## amorphous La₂Si₂O₇ network, one Ne atom
transition-state theory on PBE0-D3(BJ) on r²SCAN+rVV10 geometries results
remark: not checked against measurements; a learned potential made the glass; uncertain by an order of magnitude or more; a real film may be far more permeable; in some cells the energy may include a settling of the glass, or the top is approximate, as no saddle converged, or the gas only turns or shifts at the saddle
log10 of the permeability coefficient in mol/(m·s·Pa) at infinite dilution and 25 °C, median over 5 simulation cells: -40.1
log10 of the permeability coefficient in mol/(m·s·Pa) at infinite dilution and 200 °C, median over 5 simulation cells: -30.3
log10 of the permeability coefficient in mol/(m·s·Pa) at infinite dilution and 400 °C, median over 5 simulation cells: -25.4
log10 of the permeability coefficient in mol/(m·s·Pa) at infinite dilution and 900 °C, median over 5 simulation cells: -20.3

## amorphous GeS₂ network, one NH3 molecule, at the limiting aperture of a single model cell, centered 2.59 Å from the closest atom of the undeformed glass, with a nearest contact of 2.41 Å from diffusant H to network S
transition-state theory on r²SCAN+rVV10 results
remark: not checked against measurements; a learned potential made the glass; one of the path's saddles is unconfirmed, so the barrier may be too low; a lower path may be missing; uncertain by an order of magnitude or more; a real film may be far more permeable
log_10 of the 200 °C dilute-gas permeability through that cell, expressed in mol s⁻¹ m⁻¹ Pa⁻¹: -16.3
log_10 of the 400 °C dilute-gas permeability through that cell, expressed in mol s⁻¹ m⁻¹ Pa⁻¹: -15.8